Computed values

We ran r²SCAN+rVV10 on Lu2SeS2 [Fddd] and found that its bulk modulus is 57 GPa.
We ran r²SCANh on NaMo2O5 [C2/m] and found that its volume is 11.7 Å³ per atom.
We ran r²SCAN+rVV10 on the (01-18) surface of ScGaTe3 [R3m] and found that its surface energy is 0.48 J m-2.
When KTa6Se8 [P-3] is calculated with r2SCAN, the magnetization M is 0.00 μ_B/atom.
We ran HSE06 on MgZnSiO4 [P4122] and found that its volume is 9.5 Å³ per atom.
When K2CuBi [Cmcm] is calculated with HSE06 with spin-orbit coupling, the HSE06 direct–fundamental gap difference including SOC is 0.25 eV and the Eg(HSE06) − Eg(HSE06+SOC) is 0.19 eV.
When NaCa12Sn4SbTe18 [P4mm] is calculated with r2SCAN, the magnetization M is 0.00 μ_B/atom.
When Na2Cd3GeO6 [C2/m] is calculated with r2SCAN, the mass density is 6.42 g/cm^3, the formation energy ΔEcp relative to the most competing phases is 89 meV/atom and the cohesive energy Ec is 3.69 eV per atom.